First-principles data

When Ga migration by the vacancy mechanism in Ni2Al3 (P-3m1) (on Al's site, paired with a vacancy of Al) is calculated with RPBE on r2SCAN geometries (remark: not checked against measurements), the solute–vacancy binding energy (positive = attractive) is 0.08 eV.
When vacancy-mediated iron diffusion in Mo$_{3}$Si (No. 223) (on Mo's site, paired with a vacancy of Mo) is calculated with optB86b-vdW on r2SCAN geometries (remark: not checked against measurements), the solute–vacancy binding energy (positive = attractive) is 0.17 eV.
We ran PBEsol on r2SCAN geometries on vacancy-mediated osmium diffusion in NiSi (No. 62) (on Ni's site, paired with a vacancy of Ni, axes b < a < c) (remark: not checked against measurements) and found that its solute–vacancy binding energy (positive = attractive) is 0.14 eV.
We ran RPBE on r2SCAN geometries on vacancy-mediated zirconium diffusion in TiSi$_{2}$ (No. 63) (on Ti's site, paired with a vacancy of Ti, axes a < c < b) (remark: not checked against measurements) and found that its solute–vacancy binding energy (positive = attractive) is 0.05 eV.
When vacancy-mediated lanthanum diffusion in TaC (No. 225) (on Ta's site, paired with a vacancy of Ta) is calculated with optB86b-vdW on r2SCAN geometries (remark: not checked against measurements), the solute–vacancy binding energy (positive = attractive) is -0.06 eV.
When vacancy-mediated magnesium diffusion in Nb$_{4}$N$_{3}$ (No. 139) (on Nb's site, paired with a vacancy of Nb) is calculated with RPBE on r2SCAN geometries (remark: not checked against measurements), the solute–vacancy binding energy (positive = attractive) is 0.09 eV.
We ran PBEsol on r2SCAN geometries on Au migration by the vacancy mechanism in NbN (P-6m2) (on Nb's site, paired with a vacancy of Nb) (remark: not checked against measurements) and found that its solute–vacancy binding energy (positive = attractive) is 0.33 eV.
We ran RPBE on r2SCAN geometries on vacancy-mediated molybdenum diffusion in TaN (No. 189) (on Ta's site, paired with a vacancy of Ta) (remark: not checked against measurements; may not be converged with the cell's size) and found that its solute–vacancy binding energy (positive = attractive) is 0.35 eV.
We ran r²SCAN on vacancy-mediated tantalum diffusion in IrO$_{2}$ (No. 136) (on Ir's site, paired with a vacancy of Ir) (remark: not checked against measurements) and found that its solute–vacancy binding energy (positive = attractive) is 1.09 eV.
We ran r²SCAN on vacancy-mediated osmium diffusion in W$_{2}$C (No. 162) (on W's site, paired with a vacancy of W) (remark: not checked against measurements) and found that its solute–vacancy binding energy (positive = attractive) is 0.44 eV.
When vacancy-mediated titanium diffusion in ScAl (No. 221) (on Sc's site, paired with a vacancy of Sc) is calculated with RPBE on r2SCAN geometries (remark: not checked against measurements), the solute–vacancy binding energy (positive = attractive) is 0.13 eV.
We ran PBEsol on r2SCAN geometries on vacancy-mediated beryllium diffusion in TaB$_{2}$ (No. 191) (on Ta's site, paired with a vacancy of Ta) (remark: not checked against measurements) and found that its solute–vacancy binding energy (positive = attractive) is 0.34 eV.
We ran RPBE on r2SCAN geometries on vacancy-mediated tantalum diffusion in V$_{2}$AlC (No. 194) (on Al's site, paired with a vacancy of Al) (remark: not checked against measurements) and found that its solute–vacancy binding energy (positive = attractive) is 0.00 eV.
We ran optB86b-vdW on r2SCAN geometries on vacancy-mediated nickel diffusion in ZrSi$_{2}$ (No. 63) (on Zr's site, paired with a vacancy of Zr, axes c < a < b) (remark: not checked against measurements) and found that its solute–vacancy binding energy (positive = attractive) is 0.43 eV.
We ran PBEsol on r2SCAN geometries on vacancy-mediated lanthanum diffusion in AuAl$_{2}$ (No. 225) (on Al's site, paired with a vacancy of Al) (remark: not checked against measurements) and found that its solute–vacancy binding energy (positive = attractive) is 1.79 eV.
We ran r²SCAN on K migration by the vacancy mechanism in TaSi2 (P6222) (on Si's site, paired with a vacancy of Si) (remark: not checked against measurements) and found that its solute–vacancy binding energy (positive = attractive) is 2.17 eV.